Calculated properties

1. Ag2GaBO4 (Pc): r²SCAN enthalpy of formation -1.47 eV/atom
2. Mg3PSb (R-3, rhombohedral): r²SCAN+rVV10 enthalpy of formation -0.58 eV/atom
3. BaLaNb2O7 (Imma, orthorhombic): r²SCAN enthalpy of formation -3.17 eV/atom
4. AsFTi2 (R-3m, rhombohedral): r²SCAN+rVV10 enthalpy of formation -1.53 eV/atom
5. Ca4V3O7 (R-3m): r²SCAN+U enthalpy of formation -2.79 eV/atom
6. MgO5PSb (P-1, triclinic): r²SCAN+U+rVV10 enthalpy of formation -2.44 eV/atom
7. Hg3RuSn (R-3m, rhombohedral): r²SCAN+rVV10 enthalpy of formation 0.02 eV/atom
8. Hf2O6Pd (Pca21, orthorhombic): r²SCAN+rVV10 enthalpy of formation -2.71 eV/atom
9. AsGaGe2 (R3m, rhombohedral): r²SCAN enthalpy of formation -0.20 eV/atom
10. FeO5ScTi (P-1, triclinic): r²SCAN+U enthalpy of formation -2.95 eV/atom
11. LiAgF4 (C2/m): r²SCAN enthalpy of formation -1.89 eV/atom
12. As2Be2O7 (P-1, triclinic): PBEsol enthalpy of formation -1.74 eV/atom
13. AsSbZr (P2/m, monoclinic): r²SCAN enthalpy of formation -0.82 eV/atom
14. Hf2Te5 (C2/m, monoclinic): r²SCAN+rVV10 enthalpy of formation -0.81 eV/atom
15. AlHTe (C2, monoclinic): r²SCAN+rVV10 enthalpy of formation -0.31 eV/atom
16. BaO (R-3): r²SCAN enthalpy of formation -2.62 eV/atom [observed: BaO (Fm-3m): formation enthalpy = -548 kJ/mol (298.15 K)]